| compound | symmetry | method | result |
|---|---|---|---|
| MgAl(HPO4)(PO4)·2H2O | P2_1 | DFT (r2SCAN) | NN H–O separation 0.97 angstrom; NN P–O separation 1.49 angstrom; NN Al–O separation 1.73 angstrom; NN Mg–O separation 1.99 angstrom |
| LaCo3Cr4O12 | Im-3 | r²SCAN+U | electron effective mass m* 41.00 m_0 |